{"compound": "dilithium peroxide (LiO)", "space_group": "C2/m", "system": "[010] axis strained by -3.6%, remaining dimensions unchanged", "method": "GAM", "energy relative to the unstrained structure [meV per atom]": 5.551, "σ (uniaxial, tension positive) [GPa]": -4.339}
{"compound": "BaSr2MgSi2O8", "space_group": "P-3m1", "method": "DFT (r2SCAN)", "remark": "without LO-TO splitting", "highest optical phonon frequency at Γ [cm⁻¹]": 1013}
{"compound": "Cu₅InP", "space_group": "P4/mmm", "method": "DFT (LDA)", "density of electronic states g(E) within roughly 0.2 eV on either side of the Fermi level [states/eV per atom]": 0.282}
{"compound": "CuAu-ordered copper aluminum selenide", "space_group": "P4̄m2", "method": "DFT (LDA)", "formation energy [eV/atom]": -0.54}